compound  system  method  remark  relative energy with respect to the wurtzite phase [meV per formula unit]
sphalerite-type AlN with Mg and Hf occupying 25% and 25% of the cation sublattice, respectively  stress-free, one quasi-random Al24Mg12Hf12N48 cell  r2SCAN+rVV10  not checked against measurements  171.7
rock salt AlN with As on 2.08% of the anion sites  stress-free, Al48N47As cell  r2SCAN meta-GGA  the same calculation in r2SCAN+rVV10 missed its lab check  406.9
cubic rocksalt (B1) GaN with lithium and niobium substituting 4.17% and 4.17% of the cations, respectively  stress-free, one quasi-random Ga44Li2Nb2N48 cell  DFT (PBEsol)  the same calculation in r2SCAN+rVV10 missed its lab check  706.7
cubic zinc-blende ZnO with Zr substituted on 2.08% of the cation sites and 2.08% of the cation sites left vacant for charge compensation  stress-free, one quasi-random Zn46ZrO48 cell  r2SCAN meta-GGA  not checked against measurements  24.2